Calculated properties

An ultrathin sheet of InS was studied in TPSS, where its hole eff. mass (directional harmonic avg.) equals 3.699 m0.

trigonal Cd3ZnS4 in P3m1 (+2.4% equibiaxial strain in (0001)) was studied in LDA, where its hole eff. mass (directional harmonic avg.) equals 0.320 m0, its strain energy per atom equals 8.085 meV atom⁻¹ and its mean in-plane stress σ∥ (positive = tensile) equals 2.502 GPa.

alpha-MoTe2 (under biaxial strain of +1.5% in the (0001) plane, other dimensions fixed) was studied in LDA, where its hole eff. mass (directional harmonic avg.) equals 1.350 m0.

rhombohedral AlGa3SbP3 in R3m (at the lattice parameters of AlGa3AsP3) was studied in GGA-PBE, where its hole eff. mass (directional harmonic avg.) equals 0.202 m0.

Within r²SCAN, alpha-AlH3 (+2% strain applied along the [0001] axis) (remark: doubtful) is found to have a hole eff. mass (directional harmonic avg.) of 2.591 m0.

rhombohedral Sc2GaAl2N5 in R3m was studied in LDA, where its hole eff. mass (directional harmonic avg.) equals 0.739 m0.

Within GGA-PBEsol, trigonal GaCu2InO4 in P-3m1 (remark: doubtful: the gap is so narrow that the bands may be inverted) is found to have a hole eff. mass (directional harmonic avg.) of 2.436 m0.

rhombohedral Ti4Pt3NiGe4 in R3m was studied in SCAN, where its hole eff. mass (directional harmonic avg.) equals 0.752 m0.